Calculated properties

r²SCAN gives 4H-SiC (P63mc) with Pb on 1.56% of the C sites (7.6×10²⁰ cm⁻³) (periodic array of neutral dopants, site beside 4 Si (hexagonal), at the undoped r2SCAN lattice, site symmetry 3m, no spin-orbit coupling) (remark: not checked against measurements; another form is close in energy, and other methods may prefer it) a computed ⟨E⟩ − E$_{VBM}$ of the Pb p gap level of 0.94 eV, a computed Pb p gap-state band bottom, measured from the valence-band maximum of 0.73 eV, a computed upper edge of the Pb p gap level relative to the VBM of 1.26 eV, a fractional occupation of the Pb p impurity level within the gap of 100 % and a lead share of the lead p level in the band gap of 31 %.

r2SCAN on HSE06 geometries gives a complex of a Zn-for-Al substitution and a Zr-for-Al substitution in α-aluminium oxide (charge -1, spin 1/2, about C1 symmetry, nucleus: Al with 6 O at 1.81 to 2.00 Å, 3.29 Å from the atom with the most spin) a ²⁷Al quadrupolar coupling constant of -4.03 MHz and a Voronoi spin population of the atom of 0.005 electrons.